Simulation summary

amorphous SiO2/largely crystalline HfO2 stack with an Th–Ge oxide layer, 75% Th and 25% Ge | r2SCAN with HSE06's opening (remark: a learned potential made the glass) | calculated slab band gap 5.038 eV
amorphous SiO2/largely crystalline HfO2 with an oxide layer of 75% Ga and 25% Sn | r2SCAN with HSE06's opening (remark: a learned potential made the glass) | calculated slab band gap 4.174 eV
amorphous SiO2/largely crystalline HfO2 stack with an Pb–V oxide layer, 75% Pb and 25% V | r2SCAN with HSE06's opening (remark: a learned potential made the glass) | calculated slab band gap 3.556 eV
amorphous SiO2/largely crystalline HfO2 stack with an Al–Sc oxide layer, 50% Al and 50% Sc | r2SCAN with HSE06's opening (remark: a learned potential made the glass) | calculated slab band gap 5.064 eV
a-SiO2/predominantly crystalline HfO2 with an oxide dipole layer of Tb | r2SCAN with HSE06's opening (remark: a learned potential made the glass; 4f levels left out) | calculated slab band gap 4.952 eV
amorphous SiO2/largely crystalline HfO2 with an oxide layer of 50% Lu and 50% Mo | r2SCAN with HSE06's opening (remark: a learned potential made the glass) | calculated slab band gap 3.306 eV
amorphous SiO2/largely crystalline HfO2 with an oxide layer of 75% V and 25% Be | r2SCAN with HSE06's opening (remark: a learned potential made the glass) | calculated slab band gap 3.039 eV
amorphous SiO2/largely crystalline HfO2 stack with an Al–Te oxide layer, 75% Al and 25% Te | r2SCAN with HSE06's opening (remark: a learned potential made the glass) | calculated slab band gap 4.580 eV
amorphous SiO2/largely crystalline HfO2 stack with an B–Ti oxide layer, 75% B and 25% Ti | r2SCAN with HSE06's opening (remark: a learned potential made the glass) | calculated slab band gap 4.435 eV
amorphous SiO2/largely crystalline HfO2 stack with an C–Lu oxide layer, 75% C and 25% Lu | r2SCAN with HSE06's opening (remark: a learned potential made the glass) | calculated slab band gap 4.866 eV
amorphous SiO2/largely crystalline HfO2 with an oxide layer of 50% Ba and 50% Y, at 3.6×10¹⁴ cations/cm² | r2SCAN with HSE06's opening (remark: a learned potential made the glass; this method failed its lab check) | calculated slab band gap 5.049 eV
a-SiO2/largely crystalline HfO2 with a layer of (B,Pa)O_x, B:Pa = 50:50, at 3.6×10¹⁴ cations/cm² | r2SCAN with HSE06's opening (remark: a learned potential made the glass; this method failed its lab check) | calculated slab band gap 4.313 eV
amorphous SiO2/largely crystalline HfO2 stack with an Gd–V oxide layer, 75% Gd and 25% V | r2SCAN with HSE06's opening (remark: a learned potential made the glass; 4f levels left out) | calculated slab band gap 3.407 eV
amorphous SiO2/largely crystalline HfO2 stack with an Sc–Be oxide layer, 75% Sc and 25% Be | r2SCAN with HSE06's opening (remark: a learned potential made the glass) | calculated slab band gap 5.123 eV
amorphous SiO2/largely crystalline HfO2 with an oxide layer of 50% Ba and 50% Li | r2SCAN with HSE06's opening (remark: a learned potential made the glass) | calculated slab band gap 4.729 eV
a-SiO2/largely crystalline HfO2 with a layer of (Mg,V)O_x, Mg:V = 50:50, at 3.6×10¹⁴ cations/cm² | r2SCAN with HSE06's opening (remark: a learned potential made the glass; this method failed its lab check) | calculated slab band gap 3.266 eV
a-SiO2/largely crystalline HfO2 with an oxide layer holding 3.6×10¹⁴ Ta cations per cm² | r2SCAN with HSE06's opening (remark: a learned potential made the glass; this method failed its lab check) | calculated slab band gap 4.787 eV
a-SiO2/largely crystalline HfO2 with an oxide layer holding 10.9×10¹⁴ Tm cations per cm² | r2SCAN with HSE06's opening (remark: a learned potential made the glass; this method failed its lab check; 4f levels left out) | calculated slab band gap 4.878 eV
amorphous SiO2/largely crystalline HfO2 stack with an Ce–Gd oxide layer, 75% Ce and 25% Gd | r2SCAN with HSE06's opening (remark: a learned potential made the glass; 4f levels left out) | calculated slab band gap 2.660 eV
a-SiO2/largely crystalline HfO2 with a layer of (Ce,Cs)O_x, Ce:Cs = 50:50, at 3.6×10¹⁴ cations/cm² | r2SCAN with HSE06's opening (remark: a learned potential made the glass; this method failed its lab check) | calculated slab band gap 2.945 eV
a-SiO2/largely crystalline HfO2 with an oxide layer holding 3.6×10¹⁴ Cs cations per cm² | r2SCAN with HSE06's opening (remark: a learned potential made the glass; this method failed its lab check) | calculated slab band gap 4.231 eV
amorphous SiO2/largely crystalline HfO2 with an oxide layer of 75% Dy and 25% Ca | r2SCAN with HSE06's opening (remark: a learned potential made the glass; 4f levels left out) | calculated slab band gap 4.920 eV
a-SiO2/largely crystalline HfO2 with an oxide layer holding 10.9×10¹⁴ P cations per cm² | r2SCAN with HSE06's opening (remark: a learned potential made the glass; this method failed its lab check) | calculated slab band gap 4.353 eV
amorphous SiO2/largely crystalline HfO2 stack with an Ba–Yb oxide layer, 50% Ba and 50% Yb | r2SCAN with HSE06's opening (remark: a learned potential made the glass; 4f levels left out) | calculated slab band gap 4.895 eV
amorphous SiO2/largely crystalline HfO2 stack with an Ba–Pa oxide layer, 50% Ba and 50% Pa | r2SCAN with HSE06's opening (remark: a learned potential made the glass) | calculated slab band gap 4.246 eV
amorphous SiO2/largely crystalline HfO2 with an oxide layer of Li, at 3.6×10¹⁴ cations/cm² | r2SCAN with HSE06's opening (remark: a learned potential made the glass; this method failed its lab check) | calculated slab band gap 4.951 eV
amorphous SiO2/largely crystalline HfO2 stack with an Sn–Nb oxide layer, 75% Sn and 25% Nb | r2SCAN with HSE06's opening (remark: a learned potential made the glass) | calculated slab band gap 3.806 eV
a-SiO2/predominantly crystalline HfO2 with an oxide dipole layer of In | r2SCAN with HSE06's opening (remark: a learned potential made the glass) | calculated slab band gap 3.833 eV
amorphous SiO2/largely crystalline HfO2 stack with an Ti–Sn oxide layer, 75% Ti and 25% Sn | r2SCAN with HSE06's opening (remark: a learned potential made the glass) | calculated slab band gap 3.920 eV
amorphous SiO2/largely crystalline HfO2 stack with an Sm–Te oxide layer, 50% Sm and 50% Te | r2SCAN with HSE06's opening (remark: a learned potential made the glass; 4f levels left out) | calculated slab band gap 4.318 eV
amorphous SiO2/largely crystalline HfO2 stack with an Ba–Cs oxide layer, 75% Ba and 25% Cs | r2SCAN with HSE06's opening (remark: a learned potential made the glass) | calculated slab band gap 4.355 eV
amorphous SiO2/largely crystalline HfO2 stack with an Ta–Sr oxide layer, 75% Ta and 25% Sr | r2SCAN with HSE06's opening (remark: a learned potential made the glass) | calculated slab band gap 4.748 eV